First-principles data

crystal	space group	case	method	remark	result
BeO	P63mc	shear displacement of 1/3[-12-10] across the (10-10) slip plane, interplanar spacing at the slip plane 1.54 Å, 2% biaxial tensile strain in the slip plane	HSE06 on r2SCAN geometries	not checked against measurements	unstable stacking fault energy (relaxed only along the normal) 2760 mJ/m²
MoP	P-6m2	shear displacement of 1/3[11-20] across the (0001) slip plane	DFT (r2SCAN)	not checked against measurements	unstable stacking fault energy (relaxed only along the normal) 2563 mJ/m²; fraction of the slip at the energy's maximum (relaxed only along the normal) 0.5; greatest restoring stress (relaxed only along the normal) 32.02 GPa
CoSi	P213	glide by [100] on the (001) slip plane, glide plane in the 1.28 Å interlayer gap	PBEsol on r2SCAN geometries	not checked against measurements	unstable stacking fault energy (also relaxed sideways) 1959 mJ/m²
Nb	Im-3m	shear displacement of 1/2[1-11] across the (110) slip plane, normal strain of +3% across the plane (positive = tensile), σ⊥ held at the resulting value and its work included	LDA on r2SCAN geometries	not checked against measurements	unstable stacking fault energy (relaxed only along the normal) 635 mJ/m²
InP	F-43m	shear displacement of 1/6[11-2] across the (111) slip plane, slip between the narrowly spaced planes (glide set), 2×10²⁰ valence-band holes per cubic centimetre	PBEsol on r2SCAN geometries	not checked against measurements	unstable stacking fault energy (relaxed only along the normal) 1054 mJ/m²; fault energy after the whole slip (relaxed only along the normal) 19.0 mJ/m²
Rh	Fm-3m	shear displacement of 1/6[11-2] across the (111) slip plane, biaxially stretched by 2% in the plane	LDA on r2SCAN geometries	not checked against measurements	unstable stacking fault energy (relaxed only along the normal) 539 mJ/m²; fault energy after the whole slip (relaxed only along the normal) 192 mJ/m²
Cu3Au	Pm-3m	shear displacement of 1/2[1-10] across the (111) slip plane, 2.19 Å between the planes across the cut, both in-plane directions shortened by 2%	LDA on r2SCAN geometries	not checked against measurements	unstable stacking fault energy (relaxed only along the normal) 516 mJ/m²; fault energy after the whole slip (relaxed only along the normal) 135 mJ/m²
NiAl	Pm-3m	slip by 1/2[1-11] on (110), under 2% compressive biaxial strain in the plane	RPBE on r2SCAN geometries	not checked against measurements	unstable stacking fault energy (also relaxed sideways) 667 mJ/m²
AlAs	F-43m	shear displacement of 1/6[11-2] across the (111) slip plane, slip between the narrowly spaced planes (glide set), 10×10²⁰ valence-band holes per cubic centimetre	PBEsol on r2SCAN geometries	not checked against measurements	unstable stacking fault energy (relaxed only along the normal) 988 mJ/m²; fault energy after the whole slip (relaxed only along the normal) 15.0 mJ/m²
NiSi2	Fm-3m	shear displacement of 1/2[1-10] across the (111) slip plane, glide plane in the 1.55 Å interlayer gap	DFT (r2SCAN)	not checked against measurements	unstable stacking fault energy (relaxed only along the normal) 1018 mJ/m²; fraction of the slip at the energy's maximum (relaxed only along the normal) 0.5; greatest restoring stress (relaxed only along the normal) 12.82 GPa
CoAl	Pm-3m	shear displacement of 1/2[1-11] across the (110) slip plane, normal strain of +3% across the plane (positive = tensile), σ⊥ held at the resulting value and its work included	LDA on r2SCAN geometries	not checked against measurements	unstable stacking fault energy (relaxed only along the normal) 1226 mJ/m²; fault energy after the whole slip (relaxed only along the normal) 1168 mJ/m²
ZrSi2	Cmcm	glide by [001] on the (010) slip plane, cut between planes with d = 1.54 Å, axes chosen so that b > a > c	LDA on r2SCAN geometries	not checked against measurements	unstable stacking fault energy (relaxed only along the normal) 2451 mJ/m²
RuAl	Pm-3m	slip by 1/2[1-11] on (110), under 2% compressive biaxial strain in the plane	RPBE on r2SCAN geometries	not checked against measurements	unstable stacking fault energy (also relaxed sideways) 884 mJ/m²
BeTe	F-43m	shear displacement of 1/2[1-10] across the (111) slip plane, cut between bilayers, i.e. shuffle set	PBEsol on r2SCAN geometries	not checked against measurements	unstable stacking fault energy (also relaxed sideways) 1004 mJ/m²
Pb	Fm-3m	shear displacement of 1/6[11-2] across the (111) slip plane	LDA on r2SCAN geometries	not checked against measurements	unstable stacking fault energy (relaxed only along the normal) 47.9 mJ/m²; fault energy after the whole slip (relaxed only along the normal) 36.4 mJ/m²
Re	P63/mmc	slip by 1/3[-12-10] on (10-10)	DFT (r2SCAN)	not checked against measurements	unstable stacking fault energy (relaxed only along the normal) 950 mJ/m²; fraction of the slip at the energy's maximum (relaxed only along the normal) 0.5; greatest restoring stress (relaxed only along the normal) 17.15 GPa
Zr	P63/mmc	shear displacement of 1/3[-12-10] across the (10-10) slip plane, ε⊥ = −3% (tension positive), energies as enthalpies at the resulting constant normal stress	LDA on r2SCAN geometries	not checked against measurements	unstable stacking fault energy (relaxed only along the normal) 241 mJ/m²
AlN	F-43m	shear displacement of 1/2[1-10] across the (110) slip plane	LDA on r2SCAN geometries	not checked against measurements	unstable stacking fault energy (relaxed only along the normal) 3262 mJ/m²
ZnO	P63mc	shear displacement of 1/3[1-100] across the (0001) slip plane, slip between the narrowly spaced planes (glide set), 10×10²⁰ valence-band holes per cubic centimetre	DFT (r2SCAN)	not checked against measurements	unstable stacking fault energy (relaxed only along the normal) 983 mJ/m²; fraction of the slip at the energy's maximum (relaxed only along the normal) 0.5; greatest restoring stress (relaxed only along the normal) 17.25 GPa; fault energy after the whole slip (relaxed only along the normal) 67.4 mJ/m²
RhAl	Pm-3m	glide by [001] on the (110) slip plane, biaxially stretched by 2% in the plane	LDA on r2SCAN geometries	not checked against measurements; the true top may lie between two points	unstable stacking fault energy (also relaxed sideways) 917 mJ/m²
CdTe	F-43m	slip by 1/2[1-10] on (111), in the shuffle set	PBEsol on r2SCAN geometries	not checked against measurements	unstable stacking fault energy (also relaxed sideways) 388 mJ/m²
Ni3Si	Pm-3m	shear displacement of 1/2[1-10] across the (111) slip plane, glide plane in the 2.00 Å interlayer gap	RPBE on r2SCAN geometries	not checked against measurements	unstable stacking fault energy (relaxed only along the normal) 899 mJ/m²; fault energy after the whole slip (relaxed only along the normal) 613 mJ/m²
Cu	Fm-3m	shear displacement of 1/6[11-2] across the (111) slip plane, biaxially stretched by 2% in the plane	RPBE on r2SCAN geometries	not checked against measurements	unstable stacking fault energy (relaxed only along the normal) 168 mJ/m²; fault energy after the whole slip (relaxed only along the normal) 44.7 mJ/m²
Ge	Fd-3m	slip by 1/2[1-10] on (111), in the shuffle set	PBEsol on r2SCAN geometries	not checked against measurements	unstable stacking fault energy (relaxed only along the normal) 1204 mJ/m²
GaSb	F-43m	shear displacement of 1/2[1-10] across the (111) slip plane, on the shuffle plane, 3% out-of-plane compression, constant-stress work term included	DFT (r2SCAN)	not checked against measurements	unstable stacking fault energy (also relaxed sideways) 968 mJ/m²; fraction of the slip at the energy's maximum (also relaxed sideways) 0.5
VSi2	P6222	shear displacement of 1/3[2-1-10] across the (01-10) slip plane, glide plane in the 0.64 Å interlayer gap	PBEsol on r2SCAN geometries	not checked against measurements	unstable stacking fault energy (relaxed only along the normal) 3050 mJ/m²
Ru	P63/mmc	slip by 1/3[-12-10] on (10-10), under 3% compressive strain along the plane's normal, counting the work against that constant stress	LDA on r2SCAN geometries	not checked against measurements	unstable stacking fault energy (also relaxed sideways) 1605 mJ/m²
WSi2	I4/mmm	glide by [100] on the (013) slip plane, glide plane in the 2.00 Å interlayer gap	LDA on r2SCAN geometries	not checked against measurements	unstable stacking fault energy (relaxed only along the normal) 3192 mJ/m²
IrAl	Pm-3m	glide by [001] on the (110) slip plane, biaxially stretched by 2% in the plane	RPBE on r2SCAN geometries	not checked against measurements	unstable stacking fault energy (relaxed only along the normal) 1665 mJ/m²
MoSi2	I4/mmm	glide by [100] on the (011) slip plane, interlayer gap 0.95 Å at the cut, pre-compressed by 3% along the slip-plane normal, stress held constant and its work counted	LDA on r2SCAN geometries	not checked against measurements	unstable stacking fault energy (relaxed only along the normal) 2547 mJ/m²
AuAl2	Fm-3m	glide by [100] on the (001) slip plane, glide plane in the 1.50 Å interlayer gap	RPBE on r2SCAN geometries	not checked against measurements	unstable stacking fault energy (relaxed only along the normal) 1182 mJ/m²
GaN	P63mc	shear displacement of 1/3[-12-10] across the (10-10) slip plane, slip plane between atomic planes 1.84 Å apart, p = 2×10²⁰ cm⁻³	DFT (r2SCAN)	not checked against measurements	unstable stacking fault energy (relaxed only along the normal) 2529 mJ/m²; fraction of the slip at the energy's maximum (relaxed only along the normal) 0.5; greatest restoring stress (relaxed only along the normal) 26.13 GPa